Computed values

Crystal; Symmetry; Method; E_form [eV atom⁻¹]
AgMgGaSe3; Cm; r2SCAN+rVV10; -0.80